Computed values

A Ga atom (neighbours O at 1.81, 1.84, 1.85 and 1.91 Å; nearest metal Ga at 3.12 Å; 2.4 Å from the defect) at interstitial H (charge +1; as a hydroxyl; nearest metals Ga at 2.3 Å, Ga at 2.4 Å, Ga at 2.4 Å, Ga at 2.8 Å and Ga at 3.0 Å) in am-Ga2O3 was studied in LAK ΔSCF on r²SCAN geometries (remark: not checked against measurements; a learned potential made the glass; without the cell's charged background, about 0.2 eV higher per unit of positive charge), where its E_B(Ga 2p) − ⟨E_B(Ga 2p, defect-free film)⟩ equals 0.53 eV.
Within r²SCAN ΔSCF, a Ga atom (neighbours O at 1.90, 1.90, 1.91 and 1.96 Å; H at 1.90 Å; nearest metal Ga at 3.10 Å; 1.9 Å from the defect) at an O vacancy holding one H (charge +1; as H on metal; the missing O was bonded to 1 In and 2 Ga; nearest metals Ga at 1.9 Å, Ga at 2.1 Å, In at 2.3 Å, Zn at 2.8 Å and Zn at 3.1 Å) in am-InGaZnO4 (remark: not checked against measurements; a learned potential made the glass; includes a lasting rearrangement of the glass; without the cell's charged background, about 0.2 eV higher per unit of positive charge) is found to have an E_B(Ga 2p) − ⟨E_B(Ga 2p, defect-free film)⟩ of 0.04 eV.
Within r²SCAN ΔSCF, a metal with a share of the trapped electrons at an O vacancy holding one H (charge -1; with two electrons trapped on metals) in a-InGaO (In:Ga = 1:1) (remark: not checked against measurements; a learned potential made the glass; without the cell's charged background, about 0.2 eV higher per unit of positive charge; some sites may ionize in a larger cell; most sites are probably less stable than at charge +1) is found to have a Ga 2p XPS binding-energy shift from the element's average in the defect-free film (mean over 4 Ga-occupied sites) of -0.42 eV, a minimum Ga 2p core-level binding-energy shift over 4 Ga sites (relative to the Ga mean in the defect-free film) of -0.47 eV, a XPS binding-energy shift of Ga 2p from the gallium average in the defect-free film (highest value among 4 sites where the probed atom is Ga) of -0.33 eV, an In 3d XPS binding-energy shift from the element's average in the defect-free film (mean over 13 In-occupied sites) of -0.50 eV, a minimum In 3d core-level binding-energy shift over 13 In sites (relative to the In mean in the defect-free film) of -1.08 eV and a XPS binding-energy shift of In 3d from the indium average in the defect-free film (highest value among 13 sites where the probed atom is In) of -0.15 eV.
Within LAK ΔSCF on r²SCAN geometries, a Ga atom (with a share of the trapped electrons; neighbours O at 1.90, 1.98 and 1.98 Å; nearest metal Ga at 2.58 Å; 1.62 Å from the defect) at an O vacancy (charge 0; the missing O was bonded to 2 Ga and 1 Zn; nearest metals Ga at 1.6 Å, Ga at 1.8 Å, Zn at 2.5 Å, Ga at 3.0 Å and Ga at 3.3 Å) in amorphous Ga-Zn oxide (Ga:Zn = 5:1) (remark: not checked against measurements; a learned potential made the glass) is found to have an E_B(Ga 2p) − ⟨E_B(Ga 2p, defect-free film)⟩ of -0.17 eV.
Within HSE06 ΔSCF on r²SCAN geometries, a metal with a share of the trapped electrons at interstitial H (charge -1; with two electrons trapped on metals) in amorphous In-Ga-Zn-O (In:Ga:Zn = 3:1:1) (remark: not checked against measurements; a learned potential made the glass; without the cell's charged background, about 0.2 eV higher per unit of positive charge; most sites may ionize in a larger cell; some sites include a lasting rearrangement of the glass; most sites are probably less stable than at charge +1) is found to have a Ga 2p XPS binding-energy shift from the element's average in the defect-free film (mean over 5 Ga-occupied sites) of -0.72 eV, a minimum Ga 2p core-level binding-energy shift over 5 Ga sites (relative to the Ga mean in the defect-free film) of -0.98 eV and a XPS binding-energy shift of Ga 2p from the gallium average in the defect-free film (highest value among 5 sites where the probed atom is Ga) of -0.22 eV.
Within HSE06 ΔSCF on r²SCAN geometries, a vacancy of As in zinc-blende GaAs in F-43m (charge +1, atom: Ga with 3 As at 2.50 to 2.60 Å and 1 Ga at 3.01 Å, 2.0 Å from the defect) (remark: such values missed their lab check, which had only other elements; one k-point can split like atoms by about 0.3 eV) is found to have a ΔBE(Ga 2p) vs. defect-free bulk of 0.07 eV.
A metal with a share of the trapped electrons at interstitial H (charge -1; with two electrons trapped on metals) in amorphous In-Ga-Zn-O (In:Ga:Zn = 1:3:2) was studied in r²SCAN ΔSCF (remark: not checked against measurements; a learned potential made the glass; without the cell's charged background, about 0.2 eV higher per unit of positive charge; some sites include a lasting rearrangement of the glass; most sites are probably less stable than at charge +1), where its Ga 2p XPS binding-energy shift from the element's average in the defect-free film (mean over 15 Ga-occupied sites) equals -0.47 eV, its minimum Ga 2p core-level binding-energy shift over 15 Ga sites (relative to the Ga mean in the defect-free film) equals -0.96 eV, its XPS binding-energy shift of Ga 2p from the gallium average in the defect-free film (highest value among 15 sites where the probed atom is Ga) equals 0.05 eV, its Zn 2p XPS binding-energy shift from the element's average in the defect-free film (mean over 4 Zn-occupied sites) equals 0.00 eV, its minimum Zn 2p core-level binding-energy shift over 4 Zn sites (relative to the Zn mean in the defect-free film) equals -0.39 eV and its XPS binding-energy shift of Zn 2p from the zinc average in the defect-free film (highest value among 4 sites where the probed atom is Zn) equals 0.17 eV.
Within LAK ΔSCF on r²SCAN geometries, the nearest metal to an H on metal at an O vacancy holding one H (charge +1) in amorphous Ga-Zn oxide (Ga:Zn = 2:1) (remark: not checked against measurements; a learned potential made the glass; without the cell's charged background, about 0.2 eV higher per unit of positive charge; some sites include a lasting rearrangement of the glass) is found to have a Ga 2p XPS binding-energy shift from the element's average in the defect-free film (mean over 6 Ga-occupied sites) of -0.10 eV, a minimum Ga 2p core-level binding-energy shift over 6 Ga sites (relative to the Ga mean in the defect-free film) of -0.97 eV and a XPS binding-energy shift of Ga 2p from the gallium average in the defect-free film (highest value among 6 sites where the probed atom is Ga) of 0.48 eV.